Computed values

NaNbS2 (space group P63/mmc), under biaxial strain of -3% in the (10-10) plane
functional: DFT (PBE)
remark: without LO-TO splitting
top optical phonon: 420 cm⁻¹

Cr6AlSi (space group Pm-3)
functional: SevenNet-l3i5 (machine-learned potential)
energy of formation: -0.30 eV per atom